Simulation summary

Crystal & System & Functional & Remark & ¹¹⁵In NQCC (C_Q) [MHz] & Quadrupolar asymmetry parameter ηQ \\
\hline
a-InGaZnO4 (cooling rate 270 K/ps) & In atom (bonded to 6 O at 2.12 to 2.44 Å), defect-free, quenched sample 4 & r2SCAN meta-GGA & such values missed their lab check, which had only other elements; a learned potential made the glass & 220 & 0.65 \\